First-principles data

According to r2SCAN meta-GGA, silicon diffusion along the coincidence-site-lattice interface between copper (111) and nitrogen-terminated TiN(111) (4:3 surface unit cells, twist angle 30°, in-plane strain in TiN of -2.4% and -2.4%) (remark: this method missed its lab check; an idealized interface) has an activation energy for migration of the Si–vacancy pair on Cu sites along [-101] of 0.85 eV and an activation energy for migration of the Si–vacancy pair on Cu sites along [1-21] of 0.85 eV.